Experiment gives HBO2 (cubic, P-43n) a density of 2.486 g/cm³ (298 K). With DFT-r2SCAN, we obtain for HBO2 (Pna21) a density of 2.67 g/cm³ and a cohesive energy of 5.49 eV/atom. With r2SCAN+D4, we obtain for UPtO4 (Immm) a density of 9.12 g/cm³ and an energy above competing phases of 64 meV/atom. Calculations on KAgTe (Pnma) with r2SCAN+rVV10 yield a density of 5.36 g/cm³ and a cohesive energy of 2.93 eV/atom. Calculations on Pt2BaRa3 (R3m) with DFT-r2SCAN yield a density of 6.88 g/cm³, an energy above competing phases of 1 meV/atom, a cohesive energy of 3.63 eV/atom and a states at Fermi level of 0.43 per eV per atom. With DFT-r2SCAN, we obtain for Mg6Ca2SrN6 (P-3m1) a density of 3.27 g/cm³, an energy above competing phases of 2 meV/atom and a cohesive energy of 3.94 eV/atom. With DFT-r2SCAN, we obtain for Hg4[B3O5(OH)]2·H2O (P1) a density of 4.87 g/cm³ and a cohesive energy of 4.89 eV/atom. With DFT-r2SCAN, we obtain for WTeO6 (R-3) a density of 6.95 g/cm³, an energy above competing phases of 22 meV/atom and a cohesive energy of 5.01 eV/atom. Calculations on Ag3Pd (I4/mmm) with DFT-r2SCAN yield a density of 10.77 g/cm³, an energy above competing phases of -6 meV/atom, a cohesive energy of 3.25 eV/atom and a states at Fermi level of 0.27 per eV per atom. When GeTe (Fm-3m) is measured, the density is 6.16 g/cm³ (cubic, 298 K). Calculations on cubic germanium(II) telluride with r2SCAN+D4 yield a density of 6.37 g/cm³ and an energy above competing phases of 52 meV/atom. Calculations on HgSr2 (Pnma) with DFT-r2SCAN yield a density of 5.43 g/cm³, an energy above competing phases of 18 meV/atom, a cohesive energy of 1.75 eV/atom and a states at Fermi level of 0.97 per eV per atom. Calculations on Pt2PdS6 (P-3m1) with r2SCAN+rVV10 yield a density of 6.87 g/cm³, an energy above competing phases of 32 meV/atom and a cohesive energy of 4.28 eV/atom. Experiment gives CsBO2 (cubic) a density of 3.7 g/cm³ (approximate). With DFT-r2SCAN, we obtain for CsBO2 (caesium metaborate) (Cmc21) a density of 3.95 g/cm³ and an energy above competing phases of 43 meV/atom.